Simulation summary

PBEsol predicts that Ag7Cu3 [C2/m] has a formation enthalpy of 0.05 eV atom⁻¹.